Computed values

- Ca/Sn co-substituted wurtzite AlN with cation-site fractions of 4.17% Ca and 4.17% Sn, unstressed, one Al44Ca2Sn2N48 SQS, uniform polarity inversion across the flat-layer hexagonal state: r²SCAN+rVV10 V_TS per cation 20.38 Å3, c/a at the transition state 1.289, calculated E_g (at the transition state) 3.01 eV
- wurtzite ZnS with 8.33% Ca on the cation sublattice, fully relaxed, single Zn44Ca4S48 SQS: r²SCAN+rVV10 crystal volume per cation-sublattice site 40.23 Å3, unit-cell c/a ratio 1.621, ⟨u⟩ 0.3775